Calculations on the isolated neutral Ga–Cs diatomic system (in the lowest electronic state located) with scalar-relativistic r2SCAN yield a HOMO energy at 0.3 Å of -2.45 eV, a HOMO energy at 0.35 Å of -2.60 eV, a HOMO energy at 0.4 Å of -1.98 eV, a HOMO energy at 0.45 Å of -3.12 eV, a HOMO energy at 0.5 Å of -3.98 eV and a HOMO energy at 0.6 Å of -3.13 eV.
With scalar-relativistic r2SCAN, we obtain for the isolated neutral Li–Y diatomic system (in the lowest electronic state located) a HOMO energy at 1.4 Å of -3.75 eV, a HOMO energy at 1.5 Å of -3.74 eV, a HOMO energy at 1.6 Å of -3.73 eV, a HOMO energy at 1.8 Å of -3.69 eV, a HOMO energy at 2 Å of -3.65 eV and a HOMO energy at 2.2 Å of -3.49 eV.
With scalar-relativistic r2SCAN, we obtain for the isolated neutral Be–La diatomic system (in the lowest electronic state located) a HOMO energy at 0.4 Å of -1.37 eV, a HOMO energy at 0.45 Å of -2.96 eV, a HOMO energy at 0.5 Å of -2.91 eV, a HOMO energy at 0.6 Å of -2.69 eV, a HOMO energy at 0.7 Å of -2.93 eV and a HOMO energy at 0.8 Å of -3.38 eV.
Calculations on the isolated neutral Cl–V diatomic system (in the lowest electronic state located) with scalar-relativistic r2SCAN yield a HOMO energy at 0.5 Å of -5.60 eV, a HOMO energy at 0.6 Å of -5.72 eV, a HOMO energy at 0.7 Å of -5.77 eV, a HOMO energy at 0.8 Å of -5.25 eV, a HOMO energy at 0.9 Å of -4.52 eV and a HOMO energy at 1 Å of -4.25 eV.
Calculations on the isolated neutral B–Ca diatomic system (in the lowest electronic state located) with scalar-relativistic r2SCAN yield a HOMO energy at 0.35 Å of -3.69 eV, a HOMO energy at 0.4 Å of -3.75 eV, a HOMO energy at 0.45 Å of -4.01 eV, a HOMO energy at 0.5 Å of -4.69 eV, a HOMO energy at 0.6 Å of -5.15 eV and a HOMO energy at 0.7 Å of -4.19 eV.
With scalar-relativistic r2SCAN, we obtain for an isolated pair of neutral Ne and Se atoms (lowest electronic state found) a HOMO energy at 0.15 Å of -4.17 eV, a HOMO energy at 0.2 Å of -4.09 eV, a HOMO energy at 0.25 Å of -3.61 eV, a HOMO energy at 0.3 Å of -4.04 eV, a HOMO energy at 0.35 Å of -4.95 eV and a HOMO energy at 0.4 Å of -6.15 eV.
Calculations on an isolated pair of neutral Ar and Ru atoms (lowest electronic state found) with scalar-relativistic r2SCAN yield a HOMO energy at 3.25 Å of -4.23 eV.
Calculations on the isolated neutral Li–Ba diatomic system (in the lowest electronic state located) with scalar-relativistic r2SCAN yield a HOMO energy at 2.4 Å of -2.49 eV, a HOMO energy at 2.6 Å of -2.80 eV, a HOMO energy at 2.8 Å of -2.56 eV and a HOMO energy at 3 Å of -2.39 eV.
Calculations on the isolated neutral Ar–W diatomic system (in the lowest electronic state located) with scalar-relativistic r2SCAN yield a HOMO energy at 1.3 Å of -4.28 eV, a HOMO energy at 1.4 Å of -4.21 eV, a HOMO energy at 1.5 Å of -4.22 eV, a HOMO energy at 1.6 Å of -4.23 eV, a HOMO energy at 1.8 Å of -3.89 eV and a HOMO energy at 2 Å of -3.77 eV.
Calculations on an isolated pair of neutral Al and Sr atoms (lowest electronic state found) with scalar-relativistic r2SCAN yield a HOMO energy at 0.2 Å of -2.74 eV, a HOMO energy at 0.25 Å of -5.06 eV, a HOMO energy at 0.3 Å of -5.02 eV, a HOMO energy at 0.35 Å of -4.52 eV, a HOMO energy at 0.4 Å of -3.41 eV and a HOMO energy at 0.45 Å of -2.68 eV.
With scalar-relativistic r2SCAN, we obtain for an isolated pair of neutral Si and Sr atoms (lowest electronic state found) a HOMO energy at 0.2 Å of -2.49 eV, a HOMO energy at 0.25 Å of -5.15 eV, a HOMO energy at 0.3 Å of -4.75 eV, a HOMO energy at 0.35 Å of -4.76 eV, a HOMO energy at 0.4 Å of -4.51 eV and a HOMO energy at 0.45 Å of -3.65 eV.
With scalar-relativistic r2SCAN, we obtain for the isolated neutral Mn–Sn diatomic system (in the lowest electronic state located) a HOMO energy at 0.3 Å of -6.21 eV, a HOMO energy at 0.35 Å of -3.65 eV, a HOMO energy at 0.4 Å of -3.93 eV, a HOMO energy at 0.45 Å of -5.76 eV, a HOMO energy at 0.5 Å of -5.51 eV and a HOMO energy at 0.6 Å of -4.73 eV.
Calculations on the isolated neutral Y–Tl diatomic system (in the lowest electronic state located) with scalar-relativistic r2SCAN yield a HOMO energy at 0.35 Å of -3.04 eV, a HOMO energy at 0.4 Å of -2.44 eV, a HOMO energy at 0.45 Å of -2.60 eV, a HOMO energy at 0.5 Å of -3.06 eV, a HOMO energy at 0.6 Å of -3.40 eV and a HOMO energy at 0.7 Å of -3.64 eV.
With scalar-relativistic r2SCAN, we obtain for the isolated neutral K–Kr diatomic system (in the lowest electronic state located) a HOMO energy at 2 Å of -2.38 eV, a HOMO energy at 2.2 Å of -2.36 eV, a HOMO energy at 2.4 Å of -2.35 eV, a HOMO energy at 2.6 Å of -2.35 eV, a HOMO energy at 2.8 Å of -2.37 eV and a HOMO energy at 3 Å of -2.39 eV.
Calculations on the isolated neutral Ni–Tc diatomic system (in the lowest electronic state located) with scalar-relativistic r2SCAN yield a HOMO energy at 0.3 Å of -3.43 eV, a HOMO energy at 0.35 Å of -4.17 eV, a HOMO energy at 0.4 Å of -4.45 eV, a HOMO energy at 0.45 Å of -4.60 eV, a HOMO energy at 0.5 Å of -4.58 eV and a HOMO energy at 0.6 Å of -4.56 eV.
Calculations on an isolated pair of neutral Br and Mo atoms (lowest electronic state found) with scalar-relativistic r2SCAN yield a HOMO energy at 1.3 Å of -4.11 eV, a HOMO energy at 1.4 Å of -3.89 eV, a HOMO energy at 1.5 Å of -3.97 eV, a HOMO energy at 1.6 Å of -3.97 eV, a HOMO energy at 1.8 Å of -4.16 eV and a HOMO energy at 2 Å of -4.49 eV.